DFT-r2SCAN run on Ti3Fe2Co [P-3m1] finished: volume = 13.2 Å³/atom
DFT-r2SCAN run on SrGa2SnO6 [R-3] finished: shear modulus = 55.7 GPa, Young's modulus = 144 GPa, Poisson ratio = 0.29, density = 5.27 g/cm³, hydrostatic bulk modulus = 108 GPa, universal anisotropy index = 1.8
DFT-r2SCAN run on HfCoB4 [Pbam] finished: interband ε2 (3 eV) = 12, interband ε2 (5 eV) = 11
DFT-r2SCAN run on CaCo2Ga2B [P4/mmm] finished: mean Bader charge (Ca) = 1.36 e, mean Bader charge (Co) = -0.27 e, mean Bader charge (Ga) = -0.18 e, mean Bader charge (B) = -0.48 e